Simulation summary

Crystal; Symmetry; Method; Enthalpy of formation [eV atom⁻¹]
PbSbO2I; #63; r2SCAN+rVV10; -1.3
Li2SrMg2Si2; R-3m; r2SCAN meta-GGA; -0.4
Cs4Au7Sn2; #166; r2SCAN meta-GGA; -0.4
LaBrCl; #107; r2SCAN+rVV10; -2.3